First-principles data

Task: estimate the r2SCAN result for a sheet of WMoO6.
Answer: electron effective mass m* 0.54 m₀

Q: What does LDA give for Ca2TiGeN4 (I-4)?
A: The electron effective mass m* is 1.00 m₀.

Q: What does PBE give for ordered Sn0.2Si0.8C (I-4m2, No. 119) (biaxially strained by -1.5% in the (100) plane) (remark: doubtful)?
A: The electron effective mass m* is 0.38 m₀.

Task: estimate the PBE result for YScInN3 (P-3m1, No. 164).
Answer: electron effective mass m* 0.31 m₀

Q: What does PBE give for beta-quartz silica (biaxially strained by -0.8% in the (0001) plane)?
A: The electron effective mass m* is 0.53 m₀.
In the lab, SiO2 (amorphous) shows an electron mass of 0.5 m_e (film, tunnelling effective mass, thermally grown thin oxide, Fowler-Nordheim tunnelling).

Q: What does PBEsol give for Cs4TiSnCl12 (P4/mmm) (at 0.5 GPa)?
A: The electron effective mass m* is 2.98 m₀.

Q: What does LDA give for hexagonal diamond (carbon)?
A: The electron effective mass m* is 0.37 m₀.
In the lab, C (diamond, Fd-3m) shows an electron mass of 0.386 m_e (single crystal, conductivity, time-resolved cyclotron resonance).

Q: What does rev-vdW-DF2 give for ordered GeS0.25Se0.5Te0.25 (Pm, No. 6) (biaxially strained by +2% in the (001) plane)?
A: The electron effective mass m* is 0.24 m₀.